formula  system  functional  result
gaseous Zn(SiMe3)Cl  -  PBE0-D3(BJ)  dipole moment 3.70 D; HOMO energy -7.41 eV; calculated HOMO-LUMO gap 6.60 eV; zero-point energy 295.8 kJ/mol; standard entropy at 298 K 417 J/(mol K); harmonic wavenumber of the strongest infrared band 862 cm-1
gaseous ZrCl4(NCMe)  name: (acetonitrile)tetrachlorozirconium  ωB97M-V without VV10//ωB97X-D3(BJ)  dipole moment 8.92 D
an isolated pair of neutral Ar and Hf atoms  lowest electronic state found, positive if the Hf end is positive  scalar-relativistic r2SCAN  dipole moment (0.3 Å apart) -1.86 D; dipole moment (0.35 Å apart) -3.55 D; dipole moment (0.4 Å apart) -2.67 D; dipole moment (0.45 Å apart) -3.59 D; dipole moment (0.5 Å apart) -3.61 D; dipole moment (0.6 Å apart) -3.37 D
an isolated pair of neutral Ca and Rb atoms  lowest electronic state found, positive if the Rb end is positive  scalar-relativistic r2SCAN  dipole moment (3.25 Å apart) 5.54 D; dipole moment (3.5 Å apart) 2.59 D; dipole moment (3.75 Å apart) 2.92 D
an isolated pair of neutral Ti and Ni atoms  lowest electronic state found, positive if the Ni end is positive  scalar-relativistic r2SCAN  dipole moment (0.2 Å apart) 1.54 D; dipole moment (0.25 Å apart) 0.84 D; dipole moment (0.3 Å apart) 0.22 D; dipole moment (0.35 Å apart) 0.63 D; dipole moment (0.4 Å apart) -1.21 D; dipole moment (0.45 Å apart) -2.86 D
gaseous CH3NHCN  -  PBE0-D3(BJ)  dipole moment 4.90 D; HOMO energy -7.53 eV; calculated HOMO-LUMO gap 6.99 eV; zero-point energy 165.8 kJ/mol; standard entropy at 298 K 291 J/(mol K)
gaseous Zn(NH2)2  -  PBE0-D3(BJ)  dipole moment 1.20 D; HOMO energy -6.87 eV; calculated HOMO-LUMO gap 6.18 eV; zero-point energy 130.8 kJ/mol; standard entropy at 298 K 301 J/(mol K); harmonic wavenumber of the strongest infrared band 404 cm-1
pair of neutral Cr and Kr atoms in vacuum  lowest electronic state found, positive if the Kr end is positive  scalar-relativistic r2SCAN  dipole moment (0.6 Å apart) 2.73 D; dipole moment (0.7 Å apart) 2.06 D; dipole moment (0.8 Å apart) 0.49 D; dipole moment (0.9 Å apart) 0.48 D; dipole moment (1 Å apart) 0.37 D; dipole moment (1.1 Å apart) -0.19 D